DFT results

[r²SCAN+rVV10] lithium barium aluminum nitride (LiBaAl₃N₄) (space group P-1), (2-11)-oriented surface: surface energy = 1.3 J/m2
[r2SCAN] magnesium iridium hydride (Mg₂IrH₅) (space group P4/nmm), (101)-oriented surface: surface energy = 0.5 J/m2
[r2SCAN] platinum boride (Pt₃B) (space group P6₃22), (10-10)-oriented surface: surface energy = 1.6 J/m2
[r2SCAN] tantalum platinum carbide (Ta₂Pt₂C) (space group P-3m1), (0001)-oriented surface: surface energy = 1.3 J/m2
[r2SCAN] FeGeSi₃₀ (space group P1), (001)-oriented surface, NM calculation (remark: may be polar): surface energy = 1.4 J/m2
[r2SCAN] sodium beryllium zinc phosphide (Na₃BeZn₂P₃) (space group Cmcm), (302)-oriented surface: surface energy = 0.7 J/m2
[PBEsol] titanium tantalum boride (TiTaB₃) (space group Cmcm), (131)-oriented surface: surface energy = 3.5 J/m2
[r2SCAN] Lu6Fe4Pd5 (space group Cmmm), (001) surface: surface energy = 1.6 J/m2